DFT results

ScB2N3 (space group No. 38), on the lattice of AlB2N3 by rev-vdW-DF2 (remark: doubtful) => hole mass (harmonic mean over directions) 1.404 m_e
TiSTe (space group No. 186), on the lattice of MoSTe by PBE => density of states within about 0.2 eV of the Fermi level 1.016 states/eV per atom
SnAsO3 (space group No. 225) by PBEsol => volume 12.2 Å³ per atom
Sr2HfSnO6 (space group P4/mmm), at 3 GPa by CHGNet 0.3.0 (machine-learned potential) => volume 13.8 Å³ per atom
SnSi7C8 (space group Cm), at 9 GPa by r²SCAN => calculated band gap 1.92 eV
Hg7Se2Te5 (space group No. 160) by HSE06 => calculated band gap 0.00 eV
cadmium zinc telluride (CdZn4Te5) (space group No. 160) by Stillinger-Weber (force field) => shear modulus (Hill average) 20.39 GPa, Young's modulus (Hill average) 53.88 GPa, elastic constant C11 83.05 GPa, elastic constant C12 37.82 GPa, elastic constant C13 33.38 GPa, elastic constant C33 77.47 GPa
Zn2SeTe (space group No. 156) by PBEsol0 => calculated band gap 2.12 eV [lab value: ZnSe0.5Te0.5 (alloy, F-43m): band gap 2.3 eV]